Simulation summary

TASK on r2SCAN geometries run on F-43m 3C-SiC with As impurities filling 3.7% of the Si sites (N_As = 1.8×10²¹ cm⁻³), neutral dopants arranged periodically, fixed undoped r2SCAN cell, without spin-orbit interaction (remark: not checked against measurements) finished: relative band velocity at E_F (doped/undoped, with the dopant-array band-folding correction) = 0.99, unfolded-band spectral weight at k_F = 99 %, As character of the band at the Fermi surface = 5.1 %, projection of the pristine host band onto the atom the dopant replaces, at the Fermi surface = 2.6 %
LAK on r2SCAN geometries run on cubic In2O3 (space group Ia-3) in which Y replaces 3.12% of the In atoms (9.5×10²⁰ cm⁻³), ordered array of neutral impurities, 6 nearest-neighbor O, pure host's r2SCAN lattice, local symmetry 2, spin-orbit coupling neglected (remark: not checked against measurements; another form is close in energy, and other methods may prefer it) finished: conduction band velocity normalized to the undoped band's at the level one electron per dopant would reach (corrected for the dopant array's band folding) = 0.98, spectral weight retained by the unfolded CB at the energy that one electron per dopant would fill it to = 97 %, projection of the conduction band onto Y atoms at the Fermi energy for one electron per dopant atom = 0.6 %, host CB weight on the substitution site before doping (at E_F for one electron per dopant) = 1.7 %
DFT (r2SCAN) run on Ge (Fd-3m) with In on 0.463% of the Ge sites (2.0×10²⁰ cm⁻³), periodic array of neutral dopants, at the undoped r2SCAN lattice, no spin-orbit coupling, conduction band edge taken at L (remark: not checked against measurements) finished: relative band velocity at E_F (doped/undoped, with the dopant-array band-folding correction) = 0.99, unfolded-band spectral weight at k_F = 92 %, In character of the band at the Fermi surface = 1.8 %, projection of the pristine host band onto the atom the dopant replaces, at the Fermi surface = 0.5 %
DFT (r2SCAN) run on Ge-site-doped SiGe (F-43m) with 8.7×10²⁰ Sb atoms per cm³ (3.7% of that sublattice), chemically ordered alloy, periodic neutral impurities, r2SCAN lattice of the undoped host, spin-orbit coupling neglected (remark: not checked against measurements) finished: relative band velocity at E_F (doped/undoped, with the dopant-array band-folding correction) = 1, unfolded-band spectral weight at k_F = 99 %, Sb character of the band at the Fermi surface = 4.9 %, projection of the pristine host band onto the atom the dopant replaces, at the Fermi surface = 2.0 %